{"formula": "W3TaS4Se4", "sg": "P3m1", "xc": "LDA", "electronic DOS in a window of about ±0.4 eV centered on the Fermi energy [states/eV per atom]": 0.192}
{"formula": "CoNiCuAl3", "sg": "Pm", "xc": "PBE", "electronic DOS in a window of about ±0.4 eV centered on the Fermi energy [states/eV per atom]": 0.386, "spin polarization ratio near the Fermi energy [%]": -7.37, "largest single-site spin moment (m_max) [Bohr magnetons]": 0.612}
{"formula": "VO2 (vanadium dioxide)", "sg": "Fd-3m", "xc": "PBEsol", "electronic DOS in a window of about ±0.4 eV centered on the Fermi energy [states/eV per atom]": 0.808, "spin polarization ratio near the Fermi energy [%]": 12.21, "largest single-site spin moment (m_max) [Bohr magnetons]": 0.108}
{"formula": "Hf2S2SeTe", "sg": "Pm", "xc": "PBEsol", "remark": "doubtful: the average over energy may be far from the value at the Fermi level itself, and can even change the other way", "electronic DOS in a window of about ±0.4 eV centered on the Fermi energy [states/eV per atom]": 0.335}
{"formula": "La3Ti2AlO9", "sg": "P-3m1", "case": "+4.5% shear strain between [0001] and [11-20]", "xc": "PBE", "electronic DOS in a window of about ±0.4 eV centered on the Fermi energy [states/eV per atom]": 0.380, "spin polarization ratio near the Fermi energy [%]": 10.72, "largest single-site spin moment (m_max) [Bohr magnetons]": 0.273, "elastic strain energy [meV atom⁻¹]": 5.784, "shear stress component [GPa]": 3.519}
{"formula": "ReMo2TiS8", "sg": "P3m1", "xc": "LDA", "remark": "doubtful", "electronic DOS in a window of about ±0.4 eV centered on the Fermi energy [states/eV per atom]": 0.315}
{"formula": "VTaN2", "sg": "P-6", "case": "uniaxial strain ∥ [1-100]: +1.5%, transverse dimensions constant", "xc": "r2SCAN", "remark": "doubtful", "electronic DOS in a window of about ±0.4 eV centered on the Fermi energy [states/eV per atom]": 0.282}
{"formula": "Mn4Pb4PAs3", "sg": "Pmm2", "case": "same cell size and shape as Na4Mn4PAs3", "xc": "PBEsol", "electronic DOS in a window of about ±0.4 eV centered on the Fermi energy [states/eV per atom]": 0.833, "spin polarization ratio near the Fermi energy [%]": -3.79, "largest single-site spin moment (m_max) [Bohr magnetons]": 2.512}
{"formula": "SnTe2 (tin ditelluride)", "sg": "Fd-3m", "xc": "PBE", "electronic DOS in a window of about ±0.4 eV centered on the Fermi energy [states/eV per atom]": 0.635}
{"formula": "NiPt2Co6Fe5", "sg": "P4mm", "case": "-1.5% [110] uniaxial strain", "xc": "PBEsol", "electronic DOS in a window of about ±0.4 eV centered on the Fermi energy [states/eV per atom]": 0.900, "spin polarization ratio near the Fermi energy [%]": -49.19, "largest single-site spin moment (m_max) [Bohr magnetons]": 2.729, "elastic strain energy [meV atom⁻¹]": 1.860, "σ_uniaxial (tensile > 0) [GPa]": -3.235}
{"formula": "δ3-molybdenum mononitride", "xc": "LDA", "electronic DOS in a window of about ±0.4 eV centered on the Fermi energy [states/eV per atom]": 0.397}
{"formula": "SnSi5C3Ge3", "sg": "P3m1", "case": "-1% [0001] uniaxial strain", "xc": "GFN1-xTB (tight binding)", "electronic DOS in a window of about ±0.4 eV centered on the Fermi energy [states/eV per atom]": 0.090, "elastic strain energy [meV atom⁻¹]": 0.969, "σ_uniaxial (tensile > 0) [GPa]": -1.833}
{"formula": "Si6Ge5Sn", "sg": "P3m1", "case": "+2% [0001] uniaxial strain", "xc": "SCAN", "electronic DOS in a window of about ±0.4 eV centered on the Fermi energy [states/eV per atom]": 0.073}
{"formula": "Mo2Re2SSe7", "sg": "P3m1", "xc": "rev-vdW-DF2", "electronic DOS in a window of about ±0.4 eV centered on the Fermi energy [states/eV per atom]": 0.581}
{"formula": "W2Nb2SSe7", "sg": "Pm", "case": "under biaxial strain of -1% in the (001) plane", "xc": "PBE+D3(BJ)", "electronic DOS in a window of about ±0.4 eV centered on the Fermi energy [states/eV per atom]": 0.450, "elastic strain energy [meV atom⁻¹]": 2.928, "direction-averaged in-plane stress σ_ip (positive for tension) [GPa]": -2.241}
{"formula": "MoFe2", "sg": "P63/mmc", "xc": "PBE", "remark": "doubtful", "electronic DOS in a window of about ±0.4 eV centered on the Fermi energy [states/eV per atom]": 1.203, "largest single-site spin moment (m_max) [Bohr magnetons]": 1.038}
{"formula": "MoWTe4", "sg": "Pm", "case": "[010]–[001] shear strain: +1.5%", "xc": "rVV10", "electronic DOS in a window of about ±0.4 eV centered on the Fermi energy [states/eV per atom]": 0.329, "elastic strain energy [meV atom⁻¹]": 0.374, "shear stress component [GPa]": 0.310}
{"formula": "Al6N5P", "sg": "P3m1", "xc": "PBE+D4", "electronic DOS in a window of about ±0.4 eV centered on the Fermi energy [states/eV per atom]": 0.075}
{"formula": "Pd10LaNa", "sg": "P6/mmm", "xc": "PBE", "electronic DOS in a window of about ±0.4 eV centered on the Fermi energy [states/eV per atom]": 0.894}
{"formula": "Co5Ni2SiGe3", "sg": "P-6m2", "case": "at 3 GPa", "xc": "r2SCAN", "electronic DOS in a window of about ±0.4 eV centered on the Fermi energy [states/eV per atom]": 0.646, "spin polarization ratio near the Fermi energy [%]": -29.47, "largest single-site spin moment (m_max) [Bohr magnetons]": 1.236}
{"formula": "RuNi3Si8", "sg": "P4/mmm", "xc": "PBE", "electronic DOS in a window of about ±0.4 eV centered on the Fermi energy [states/eV per atom]": 0.261}
{"formula": "Pt5Pd4Fe2Mn", "sg": "Pmm2", "case": "+2% [010] uniaxial strain", "xc": "PBEsol", "electronic DOS in a window of about ±0.4 eV centered on the Fermi energy [states/eV per atom]": 0.938, "spin polarization ratio near the Fermi energy [%]": -22.69, "largest single-site spin moment (m_max) [Bohr magnetons]": 3.729, "elastic strain energy [meV atom⁻¹]": 2.803, "σ_uniaxial (tensile > 0) [GPa]": 3.423}
{"formula": "Au8TeS3Se4", "sg": "P3m1", "xc": "r²SCAN+D3(BJ)", "remark": "doubtful", "electronic DOS in a window of about ±0.4 eV centered on the Fermi energy [states/eV per atom]": 0.354}
{"formula": "PdHg3Mn4", "sg": "Im-3m", "xc": "AM05", "remark": "doubtful: the average over energy may be far from the value at the Fermi level itself, and can even change the other way", "electronic DOS in a window of about ±0.4 eV centered on the Fermi energy [states/eV per atom]": 0.658}
{"formula": "Bi7Pt4Sb", "sg": "R3", "xc": "PBEsol", "electronic DOS in a window of about ±0.4 eV centered on the Fermi energy [states/eV per atom]": 0.340}
{"formula": "Nb5TaAs6", "sg": "P-6m2", "xc": "PBEsol", "electronic DOS in a window of about ±0.4 eV centered on the Fermi energy [states/eV per atom]": 0.263}
{"formula": "Ni3Fe3O8", "sg": "Imm2", "case": "+0.8% [001] uniaxial strain", "xc": "PBEsol", "remark": "doubtful", "electronic DOS in a window of about ±0.4 eV centered on the Fermi energy [states/eV per atom]": 0.580, "spin polarization ratio near the Fermi energy [%]": -85.85, "largest single-site spin moment (m_max) [Bohr magnetons]": 3.130, "elastic strain energy [meV atom⁻¹]": 0.292, "σ_uniaxial (tensile > 0) [GPa]": 0.965}
{"formula": "V3MoSe8", "sg": "C2/m", "xc": "r2SCAN", "electronic DOS in a window of about ±0.4 eV centered on the Fermi energy [states/eV per atom]": 0.385, "spin polarization ratio near the Fermi energy [%]": 26.76, "largest single-site spin moment (m_max) [Bohr magnetons]": 1.633}
{"formula": "NbVTaCN2", "sg": "Amm2", "case": "(010) in-plane biaxial strain of +3%, no out-of-plane cell relaxation", "xc": "LDA", "electronic DOS in a window of about ±0.4 eV centered on the Fermi energy [states/eV per atom]": 0.319}
{"formula": "V3Ga3N8", "sg": "P-6", "case": "under biaxial strain of +1% in the (0001) plane", "xc": "PBEsol", "remark": "doubtful", "electronic DOS in a window of about ±0.4 eV centered on the Fermi energy [states/eV per atom]": 0.150}
{"formula": "Co7Mo3Ti3", "sg": "R3m", "case": "(11-20) in-plane biaxial strain of +1.5%, no out-of-plane cell relaxation", "xc": "PBE", "electronic DOS in a window of about ±0.4 eV centered on the Fermi energy [states/eV per atom]": 1.248}
{"formula": "Ga5InN4As2", "sg": "Cm", "case": "-1.5% [010] uniaxial strain", "xc": "PBEsol", "electronic DOS in a window of about ±0.4 eV centered on the Fermi energy [states/eV per atom]": 0.065, "elastic strain energy [meV atom⁻¹]": 1.848, "σ_uniaxial (tensile > 0) [GPa]": -2.406}